Crystal & Space group & Case & Theory & Remark & Result \\
\hline
In2GaAlO6 & R3 & - & SevenNet-0+D3(BJ) (machine-learned potential) & - & lowest ω$_{opt}$(Γ) (< 0 if imaginary) 130.2 cm^-1 \\
Al$_{3}$CoNi$_{2}$ & C2/m & - & LAK & doubtful: it includes the strain energy of another functional's geometry & configurational energy (P21/m ordering taken as zero) 13.69 meV atom⁻¹ \\
AlAs$_{2}$B$_{3}$N$_{2}$ & Pmm2 & - & rVV10 & - & atomic volume 14.1 A^3/atom \\
SiTi$_{9}$V$_{4}$ & P6$_{3}$/mmc & - & DFT-PBE & - & atomic volume 16.3 A^3/atom \\
Li2DyCo & P-43m & - & DFT-PBE & - & ΔH$_{f}$ 0.10 eV/atom \\
AsGa$_{4}$N$_{3}$ & Pmm2 & +0.75% shear deformation between [010] and [100] & DFT (r2SCAN) & - & DOS within ~0.2 eV of E$_{F}$ 0.077 states/eV per atom \\
NbO$_{8}$TiZr$_{2}$ & P$\bar{4}$m2 & - & DFT (r2SCAN) & doubtful & DOS within ~0.4 eV of E$_{F}$ 0.285 states/eV per atom; spin polarisation of the electronic states near the Fermi level 35.80 % \\
titanium orthosilicate (TiSiO$_{4}$) & P6$_{3}$mc & - & MS2 & - & calculated lowest direct bandgap 4.493 eV \\
C$_{8}$Hf$_{6}$NbTa & C2/m & -4.5% biaxial strain parallel to (001) & SevenNet-0 (machine-learned potential) & - & atomic volume 11.6 A^3/atom \\
Co$_{4}$NbTa & F$\bar{4}$3m & - & MACE-MPA-0 (machine-learned potential) & - & G$_{H}$ 77.15 GPa; E$_{Hill}$ 209.1 GPa; single-crystal elastic constant C11 331.0 GPa; single-crystal elastic constant C12 195.2 GPa; single-crystal elastic constant C44 84.03 GPa; Poisson's ratio from the Hill-averaged bulk and shear moduli 0.355 \\
COW$_{2}$ & P$\bar{6}$m2 & - & DFT (r2SCAN) & doubtful: it includes the strain energy of another functional's geometry & ΔH$_{f}$ -0.33 eV/atom \\
MnNNi$_{3}$ & P4/mmm & - & DFT-PBEsol & - & atomic volume 10.2 A^3/atom \\